| formula | space group | theory | remark | volume per atom [Å3/atom] |
|---|---|---|---|---|
| LuZr4 | I4/m, no. 87 | hybrid DFT (HSE06) | - | 24.4 |
| Ni7Au | Fm-3m, no. 225 | hybrid DFT (HSE06) | doubtful: the cells may be in different spin or electronic states, so their differences needn't come from the stated change | 12.3 |